Simulation summary

Q: What does DFT (r2SCAN) give for Ag at the Σ13 (320)[001] symmetric tilt grain boundary in fcc Cu (substituting on the most open Cu site, one solute atom per 0.69 nm²) (remark: this method missed its lab check)?
A: The segregation energy relative to a substitutional site in bulk Cu (negative = favorable segregation) is -0.68 eV.